Q: What does HSE06 on r²SCAN geometries give for an O atom (bonded to 3 In and 1 Zn; 2.70 Å from the defect) at an O vacancy holding two H (charge +2; as one H on metal and a hydroxyl; the missing O was bonded to 3 In and 1 Zn; nearest metals Zn at 1.9 Å, In at 2.2 Å, In at 2.2 Å, In at 2.7 Å and Zn at 3.3 Å) in amorphous oxide of In and Zn in the atomic ratio 1:1 (remark: such values missed their lab check; a learned potential made the glass; the structure isn't a minimum in HSE06)?
A: The ¹⁷O quadrupole coupling C_Q (eQV_zz/h) is 1.25 MHz.

Q: What does r2SCAN give for an O atom (bonded to 2 Ga and 1 Zn; to 1 In, 2 Ga and 1 Zn without the defect; 2.33 Å from the defect) at interstitial H (charge -1; as a hydroxyl; nearest metals Zn at 2.6 Å, Zn at 2.6 Å, In at 2.7 Å, Ga at 2.8 Å and Ga at 3.1 Å) in amorphous InGaZnO4 of low density (4.75 g/cm³) (remark: such values missed their lab check; a learned potential made the glass; metals trap two of the electrons, and in HSE06 such forms are almost never as stable as charge +1; the sign means little, as η is near 1)?
A: The ¹⁷O quadrupole coupling C_Q (eQV_zz/h) is -4.21 MHz and the ηQ is 0.92.

Task: estimate the HSE06 on r²SCAN geometries result for an O atom (bonded to 3 In and 1 Zn at 2.06 to 2.34 Å) in amorphous In-Ga-Zn oxide (In:Ga:Zn = 5:1:3) (defect-free, quenched sample 3) (remark: such values missed their lab check; a learned potential made the glass).
Answer: ¹⁷O quadrupole coupling C_Q (eQV_zz/h) 3.67 MHz

Q: What does r2SCAN give for an O atom (bonded to 2 Ga and 2 Zn at 1.84 to 2.16 Å) in amorphous InGaZnO_x (In/Ga/Zn molar ratio 1/3/2) (pristine structure from quench run 4) (remark: such values missed their lab check; a learned potential made the glass; the sign means little, as η is near 1)?
A: The ¹⁷O quadrupole coupling C_Q (eQV_zz/h) is -2.87 MHz and the ηQ is 0.97.

Q: What does LAK on r²SCAN geometries give for an O atom (bonded to 1 In, 1 Ga and 2 Zn; 2.75 Å from the defect) at interstitial H (charge -1; as H on metal; nearest metals Zn at 1.6 Å, Zn at 1.7 Å, In at 2.6 Å, Ga at 2.9 Å and Zn at 3.2 Å) in amorphous In-Ga-Zn oxide (In:Ga:Zn = 2:1:1) (remark: such values missed their lab check; a learned potential made the glass; usually not the lowest form at this charge; includes a lasting rearrangement of the glass; the sign means little, as η is near 1)?
A: The ¹⁷O quadrupole coupling C_Q (eQV_zz/h) is 1.79 MHz.

Task: estimate the HSE06 on r²SCAN geometries result for an O atom (bonded to 2 Ga and 2 Zn; 2.62 Å from the defect) at an O vacancy (charge +2; the missing O was bonded to 1 Ga and 3 Zn; nearest metals Zn at 2.1 Å, Zn at 2.4 Å, Ga at 2.5 Å, Ga at 2.9 Å and Zn at 3.2 Å) in amorphous InGaZnO_x (In/Ga/Zn molar ratio 1/3/6) (remark: such values missed their lab check; a learned potential made the glass; the structure isn't a minimum in HSE06; includes a lasting rearrangement of the glass).
Answer: ¹⁷O quadrupole coupling C_Q (eQV_zz/h) 3.66 MHz

Q: What does r2SCAN give for an O atom (bonded to 1 In, 1 Ga and 1 Zn at 1.82 to 2.11 Å) in amorphous In-Ga-Zn oxide (In:Ga:Zn = 1:1:2) (defect-free, quenched sample 4) (remark: such values missed their lab check; a learned potential made the glass)?
A: The ¹⁷O quadrupole coupling C_Q (eQV_zz/h) is 5.03 MHz and the ηQ is 0.26.

Q: What does r2SCAN give for an O atom (bonded to 2 In, 1 Ga and 1 Zn; 2.77 Å from the defect) at an O vacancy (charge 0; the missing O was bonded to 3 In and 1 Zn; nearest metals In at 1.9 Å, In at 2.2 Å, Zn at 2.3 Å, In at 2.3 Å and Zn at 3.2 Å) in amorphous InGaZnO_x (In/Ga/Zn molar ratio 4/2/3) (remark: such values missed their lab check; a learned potential made the glass; it may ionize in a larger cell)?
A: The ¹⁷O quadrupole coupling C_Q (eQV_zz/h) is 1.96 MHz and the ηQ is 0.14.

Q: What does r2SCAN give for an O atom (bonded to 3 In and 1 Zn; 3.86 Å from the defect) at interstitial H (charge -1; as a hydroxyl; nearest metals Zn at 2.2 Å, In at 2.4 Å, In at 2.6 Å, In at 2.7 Å and Ga at 3.0 Å) in amorphous InGaZnO_x (In/Ga/Zn molar ratio 3/1/2) (remark: such values missed their lab check; a learned potential made the glass; metals trap two of the electrons, and in HSE06 such forms are almost never as stable as charge +1)?
A: The ¹⁷O quadrupole coupling C_Q (eQV_zz/h) is 3.38 MHz and the ηQ is 0.81.

Task: estimate the r2SCAN result for an O atom (bonded to 1 In and 2 Ga at 1.83 to 2.16 Å) in amorphous In-Ga-Zn oxide (In:Ga:Zn = 2:2:1) (defect-free, quenched sample 8) (remark: such values missed their lab check; a learned potential made the glass).
Answer: ¹⁷O quadrupole coupling C_Q (eQV_zz/h) 5.38 MHz and ηQ 0.56

Task: estimate the LAK on r²SCAN geometries result for an O atom (bonded to 3 Ga; 2.74 Å from the defect) at an O vacancy holding two H (charge 0; as two H on metals; the missing O was bonded to 1 In and 2 Ga; nearest metals Ga at 2.1 Å, Ga at 2.4 Å, In at 2.5 Å, Ga at 2.9 Å and Ga at 3.3 Å) in amorphous InGaZnO_x (In/Ga/Zn molar ratio 1/4/1) (remark: such values missed their lab check; a learned potential made the glass).
Answer: ¹⁷O quadrupole coupling C_Q (eQV_zz/h) 5.13 MHz

Q: What does r2SCAN give for an O atom (bonded to 4 In; 3.49 Å from the defect) at interstitial H (charge -1; as H on metal; nearest metals In at 1.9 Å, In at 2.0 Å, Ga at 2.8 Å, Ga at 3.2 Å and In at 3.4 Å) in amorphous oxide of In and Ga in the atomic ratio 3:1 (remark: such values missed their lab check; a learned potential made the glass; usually not the lowest form at this charge)?
A: The ¹⁷O quadrupole coupling C_Q (eQV_zz/h) is 1.75 MHz and the ηQ is 0.53.

Q: What does LAK on r²SCAN geometries give for an O atom (bonded to 1 In, 1 Ga and 1 Zn; to 1 In, 1 Ga and 2 Zn without the defect; 2.32 Å from the defect) at an O vacancy (charge +2; the missing O was bonded to 2 Ga and 1 Zn; nearest metals Zn at 2.6 Å, Ga at 3.0 Å, Zn at 3.1 Å, Ga at 3.1 Å and In at 3.1 Å) in amorphous In-Ga-Zn oxide (In:Ga:Zn = 1:1:4) (remark: such values missed their lab check; a learned potential made the glass; includes a lasting rearrangement of the glass)?
A: The ¹⁷O quadrupole coupling C_Q (eQV_zz/h) is 4.14 MHz.

Task: estimate the HSE06 on r²SCAN geometries result for an O atom (bonded to 3 In and 2 Zn; 3.88 Å from the defect) at interstitial H (charge -1; as a hydroxyl; nearest metals In at 2.5 Å, In at 2.8 Å, In at 2.8 Å, In at 3.1 Å and In at 3.4 Å) in amorphous oxide of In and Zn in the atomic ratio 2:1 (remark: such values missed their lab check; a learned potential made the glass; metals trap two of the electrons, and in HSE06 such forms are almost never as stable as charge +1; includes a lasting rearrangement of the glass).
Answer: ¹⁷O quadrupole coupling C_Q (eQV_zz/h) -0.86 MHz

Q: What does HSE06 on r²SCAN geometries give for an O atom (bonded to 2 In and 2 Zn; 3.67 Å from the defect) at interstitial H (charge +1; as a hydroxyl; nearest metals Zn at 2.5 Å, In at 2.5 Å, In at 2.7 Å, In at 2.7 Å and In at 2.8 Å) in amorphous oxide of In and Zn in the atomic ratio 1:2 (remark: such values missed their lab check; a learned potential made the glass)?
A: The ¹⁷O quadrupole coupling C_Q (eQV_zz/h) is 3.04 MHz.

Task: estimate the r2SCAN result for an O atom (bonded to 2 Ga and 1 Zn; 2.72 Å from the defect) at an O vacancy holding one H (charge +1; as H on metal; the missing O was bonded to 1 In, 1 Ga and 1 Zn; nearest metals Ga at 1.8 Å, In at 2.1 Å, Zn at 2.5 Å, Ga at 2.8 Å and Zn at 3.4 Å) in amorphous InGaZnO_x (In/Ga/Zn molar ratio 1/2/1) (remark: such values missed their lab check; a learned potential made the glass; the sign means little, as η is near 1).
Answer: ¹⁷O quadrupole coupling C_Q (eQV_zz/h) -2.79 MHz and ηQ 0.93